Compound  System  Method  Remark  Result
zinc-blende CdTe  F_i diffusion, q=-1  RPA+ on r²SCAN's orbitals  this method missed its lab check  E_mig for diffusion in three dimensions 0.97 eV
Ni2FeO5B ludwigite(111) slab  FeO (out of FeO2B) termination above O, OB (out of FeO2B) and Ni2O4  r²SCAN+U  -  out-of-plane displacement of outer oxygen atoms (positive away from the slab centre) 0.02 Å; out-of-plane displacement of outer iron atoms (positive away from the slab centre) -0.31 Å